Simulation summary

[PBE+D4] strontium dichloride (SrCl₂) (P6̄2m, #189) (remark: doubtful: the cell isn't fully relaxed): E_f = -2.68 eV atom⁻¹; vs measured: SrCl2 (Fm-3m): formation enthalpy = -828 kJ/mol, or -2.86 eV/atom (standard enthalpy, from Born-Haber cycle data)
[DFT (PBEsol)] InAl3N4 (Cm), (010) surface, 8.0 Å film: mean nearest-neighbour (NN) spacing = 1.880 angstrom, slab thickness between the outermost nuclei = 6.791 angstrom, shortest interatomic distance d_min = 1.798 angstrom
[revPBE] carborundum (SiC) (P6₃/mmc, #194), (112̄0) face, film thickness 7.1 Å: near-Fermi-level density of states (DOS, window half-width ≈ 0.4 eV) = 0.206 states/eV per atom
[r2SCAN meta-GGA] Y2AlSi2 (C2/m), As substituting for Si, 1 in 14: near-Fermi-level density of states (DOS, window half-width ≈ 0.4 eV) = 0.367 states/eV per atom
[r2SCAN meta-GGA] cubic strontium difluoride, Se-for-F substitution, site fraction 1/16: total spin magnetic moment of the cell = 1 μB, largest local spin magnetic moment μ_spin = 0.496 μB
[DFT (PBE)] B20 rhodium monogermanide(001), film thickness 7.3 Å: work function = 4.51 eV
[r2SCAN meta-GGA] Nb₂SiN (Amm2, #38): E_f = -0.54 eV atom⁻¹
[DFT (PBE)] manganese diboride (MnB₂) (P6/mmm, #191), Fe-for-Mn substitution, site fraction 1/8: near-Fermi-level density of states (DOS, window half-width ≈ 0.4 eV) = 0.264 states/eV per atom, spin polarization near EF = 18.47 %, total spin magnetic moment of the cell = 0.822 μB, largest local spin magnetic moment μ_spin = 2.522 μB